| Crystal | Space group | Method | Result |
|---|---|---|---|
| L12 LaPd3 | Pm-3m | r2SCAN | product λ⟨ω²⟩ of EPC constant and mean square phonon frequency 21.5 meV²; α²F-weighted log-average phonon energy from r2SCAN, including any correction for SOC 11.6 meV |
| CaPdIn4 | Cmcm | r2SCAN | product λ⟨ω²⟩ of EPC constant and mean square phonon frequency 49.3 meV²; α²F-weighted log-average phonon energy from r2SCAN, including any correction for SOC 9.2 meV |
| Sc2Ni2Cu | Immm | r2SCAN | product λ⟨ω²⟩ of EPC constant and mean square phonon frequency 124.4 meV²; α²F-weighted log-average phonon energy from r2SCAN, including any correction for SOC 17.0 meV |
| Ba2Mg | I4/mmm | r2SCAN | product λ⟨ω²⟩ of EPC constant and mean square phonon frequency 43 meV²; α²F-weighted log-average phonon energy from r2SCAN, including any correction for SOC 8.2 meV |
| SrPtIn4 | Cmcm | Eliashberg theory (on r2SCAN's linear response, with PBEsol's spin-orbit correction) | product λ⟨ω²⟩ of EPC constant and mean square phonon frequency 48.3 meV²; α²F-weighted log-average phonon energy from r2SCAN, including any correction for SOC 9.0 meV |
| AcMg | Pm-3m | Eliashberg theory (on r2SCAN's linear response, with PBEsol's spin-orbit correction) | product λ⟨ω²⟩ of EPC constant and mean square phonon frequency 102.8 meV²; α²F-weighted log-average phonon energy from r2SCAN, including any correction for SOC 8.7 meV |
| D023-ZrGa3 | I4/mmm | r2SCAN | product λ⟨ω²⟩ of EPC constant and mean square phonon frequency 91 meV²; α²F-weighted log-average phonon energy from r2SCAN, including any correction for SOC 15.9 meV |
| Ba2Ag3InSn4 | P-4m2 | Eliashberg theory (on r2SCAN's linear response, with PBEsol's spin-orbit correction) | product λ⟨ω²⟩ of EPC constant and mean square phonon frequency 53.8 meV²; α²F-weighted log-average phonon energy from r2SCAN, including any correction for SOC 6.1 meV |
| antiperovskite La3InO | Pm-3m | r2SCAN | product λ⟨ω²⟩ of EPC constant and mean square phonon frequency 102 meV²; α²F-weighted log-average phonon energy from r2SCAN, including any correction for SOC 13.1 meV |
| Th2Ir6B | Fm-3m | Eliashberg theory (on r2SCAN's linear response, with PBEsol's spin-orbit correction) | product λ⟨ω²⟩ of EPC constant and mean square phonon frequency 126 meV²; α²F-weighted log-average phonon energy from r2SCAN, including any correction for SOC 13.3 meV |
| TaW | Cmmm | Eliashberg theory (on r2SCAN's linear response, with PBEsol's spin-orbit correction) | product λ⟨ω²⟩ of EPC constant and mean square phonon frequency 136 meV²; α²F-weighted log-average phonon energy from r2SCAN, including any correction for SOC 15.5 meV |
| Sr3In2Ge | Cmcm | r2SCAN | product λ⟨ω²⟩ of EPC constant and mean square phonon frequency 30.4 meV²; α²F-weighted log-average phonon energy from r2SCAN, including any correction for SOC 8.5 meV |
| Lu3Pd4 | R-3 | r2SCAN | product λ⟨ω²⟩ of EPC constant and mean square phonon frequency 23.4 meV²; logarithmic average phonon frequency ω_log in r2SCAN 7.4 meV |
| VIr8 | I4/mmm | Eliashberg theory (on r2SCAN's linear response, with PBEsol's spin-orbit correction) | product λ⟨ω²⟩ of EPC constant and mean square phonon frequency 178 meV²; α²F-weighted log-average phonon energy from r2SCAN, including any correction for SOC 17.6 meV |
| TiAlGe | Cmcm | r2SCAN | product λ⟨ω²⟩ of EPC constant and mean square phonon frequency 225 meV²; α²F-weighted log-average phonon energy from r2SCAN, including any correction for SOC 23.4 meV |
| Zr3C2S | P6_3/mmc | r2SCAN | product λ⟨ω²⟩ of EPC constant and mean square phonon frequency 329 meV²; α²F-weighted log-average phonon energy from r2SCAN, including any correction for SOC 33.6 meV |
| La2Zn5Ga3 | Ibam | r2SCAN | product λ⟨ω²⟩ of EPC constant and mean square phonon frequency 79.8 meV²; logarithmic average phonon frequency ω_log in r2SCAN 12.3 meV |
| Mg6NiRh5 | Immm | r2SCAN | product λ⟨ω²⟩ of EPC constant and mean square phonon frequency 60 meV²; α²F-weighted log-average phonon energy from r2SCAN, including any correction for SOC 15.1 meV |
| CaPtGa | Pnma | Eliashberg theory (on r2SCAN's linear response, with PBEsol's spin-orbit correction) | product λ⟨ω²⟩ of EPC constant and mean square phonon frequency 91.5 meV²; α²F-weighted log-average phonon energy from r2SCAN, including any correction for SOC 10.4 meV |
| Pt3In7 | Im-3m | r2SCAN | product λ⟨ω²⟩ of EPC constant and mean square phonon frequency 36.5 meV²; logarithmic average phonon frequency ω_log in r2SCAN 10.2 meV |
| Cu5As | Cmmm | r2SCAN | product λ⟨ω²⟩ of EPC constant and mean square phonon frequency 92.6 meV²; logarithmic average phonon frequency ω_log in r2SCAN 14.5 meV |
| Sr2Ni3 | Cmce | r2SCAN | product λ⟨ω²⟩ of EPC constant and mean square phonon frequency 36 meV²; α²F-weighted log-average phonon energy from r2SCAN, including any correction for SOC 13.6 meV |
| antiperovskite La3InN | Pm-3m | r2SCAN | product λ⟨ω²⟩ of EPC constant and mean square phonon frequency 129 meV²; α²F-weighted log-average phonon energy from r2SCAN, including any correction for SOC 14.1 meV |
| NbPt5 | Cmmm | r2SCAN | product λ⟨ω²⟩ of EPC constant and mean square phonon frequency 66.6 meV²; logarithmic average phonon frequency ω_log in r2SCAN 12.5 meV |
| TmPt7Sb2 | I4/mmm | r2SCAN | product λ⟨ω²⟩ of EPC constant and mean square phonon frequency 32.2 meV²; logarithmic average phonon frequency ω_log in r2SCAN 10.0 meV |
| Pd2Si (dipalladium silicide) | I4/mmm | r2SCAN | product λ⟨ω²⟩ of EPC constant and mean square phonon frequency 128 meV²; α²F-weighted log-average phonon energy from r2SCAN, including any correction for SOC 15.2 meV |
| Ho5SiSe5 | C2/m | r2SCAN | product λ⟨ω²⟩ of EPC constant and mean square phonon frequency 68.5 meV²; α²F-weighted log-average phonon energy from r2SCAN, including any correction for SOC 14.9 meV |
| Ta2Ir6B | Fm-3m | Eliashberg theory (on r2SCAN's linear response, with PBEsol's spin-orbit correction) | product λ⟨ω²⟩ of EPC constant and mean square phonon frequency 118 meV²; α²F-weighted log-average phonon energy from r2SCAN, including any correction for SOC 13.3 meV |
| Sc5NbRu6 | Immm | r2SCAN | product λ⟨ω²⟩ of EPC constant and mean square phonon frequency 126 meV²; α²F-weighted log-average phonon energy from r2SCAN, including any correction for SOC 19.6 meV |
| MoZn3 | Pm-3m | r2SCAN | product λ⟨ω²⟩ of EPC constant and mean square phonon frequency 63 meV²; α²F-weighted log-average phonon energy from r2SCAN, including any correction for SOC 21.1 meV |